At the r2SCAN + SOC level, positive charge carriers (holes) in lüneburgite (Mg₃[BPO₄(OH)₃]₂·6H₂O) (remark: The holes are so heavy that they may hop rather than move in bands, which the calculation assumes) shows a 600 K Seebeck coefficient when doped to 1e+18 carriers per cubic centimeter of 803 μV K⁻¹, a 600 K Seebeck coefficient when doped to 1e+19 carriers per cubic centimeter of 605 μV K⁻¹, a 600 K Seebeck coefficient when doped to 1e+20 carriers per cubic centimeter of 406 μV K⁻¹ and a 600 K Seebeck coefficient when doped to 1e+21 carriers per cubic centimeter of 208 μV K⁻¹.